DFT results

According to r2SCAN, cubic Ni7Pt (No. 225) has a heat of formation of -0.04 eV per atom.
When NiB (Cmcm) is measured, the formation enthalpy is -46.4 kJ/mol, or -0.24 eV/atom (orthorhombic, 298 K). According to r2SCAN, CrB-type NiB has a heat of formation of -0.24 eV per atom.